amorphous HfO2 slab terminated by 6.7 F per nm², reaction MoO2Cl2 → MoO2Cl* + Cl*, 1.19 nm² surface unit cell; rev-vdW-DF2//r2SCAN+rVV10 (remark: not checked against measurements; one patch of a glass that a learned potential made; the slab has a lower form); reaction energy (from the separated reactants to the adsorbed products) -1.18 eV